1. Sr2UP2O10 (C2/m): r²SCAN mean distance from the Sr site to its 12 nearest neighbours 2.873 Å